Compound, Symmetry, Functional, Result
Ti3Mo13, Amm2, PBEsol+DMFT at 600 K with a fixed double counting, share of the density of states projected onto magnetic ions at the poorer gap edge in dynamical mean-field theory (0 if there is no gap or a wide band sets it) 0.00 %
ZrZn5, P6/mmm, DFT-r2SCAN, crystal density 7.53 g/cm3; cohesive energy per atom 2.37 eV atom⁻¹; Fermi-level density of states 0.33 per eV per atom
Cs5CuGe2S8, Immm, DFT-r2SCAN, total magnetic moment per atom 0.00 Bohr magnetons per atom
Mg2V3O8, P6_3mc, DFT-HSE06, V/N 10.5 Å^3/atom